First-principles data

Task: estimate the HSE06 hybrid DFT result for O on N's site in wurtzite AlN (P63mc) (charge 0, spin 1/2, about Cs symmetry, nucleus: Al with 4 N at 1.87 to 1.90 Å, 3.12 Å from the atom with the most spin, mean of 2 alike) (remark: this charge is never the stable one).
Answer: e²qQ/h of ²⁷Al 2.11 MHz, EFG asymmetry (Vxx − Vyy)/Vzz 0.54, atomic spin population (Voronoi partitioning) 0.012 electrons, s-orbital spin population in the atom's PAW sphere 0.004 electrons, net p-electron spin within the atom's projector augmented-wave sphere 0.003 electrons and integrated d spin density inside the atomic PAW sphere 0.001 electrons

Task: estimate the r²SCAN on HSE06 geometries result for Mg at the Al position (MgAl) in alpha-alumina (charge +1, spin 1, about C1 symmetry, nucleus: Al with 6 O at 1.82 to 1.98 Å, 1.87 Å from the atom with the most spin).
Answer: e²qQ/h of ²⁷Al -2.16 MHz and atomic spin population (Voronoi partitioning) -0.007 electrons